{"compound": "low-density a-InGaZnO4 (ρ = 5.24 g/cm³)", "system": "Zn atom (bonded to 5 O; 3.04 Å from the defect) at interstitial H (charge +1; as a hydroxyl; nearest metals Ga at 2.4 Å, Zn at 2.5 Å, In at 2.9 Å, Zn at 2.9 Å and Zn at 3.0 Å)", "method": "LAK on r2SCAN geometries", "remark": "such values missed their lab check; a learned potential made the glass; includes a lasting rearrangement of the glass", "electric quadrupole interaction constant C_Q(⁶⁷Zn) [MHz]": -20.6}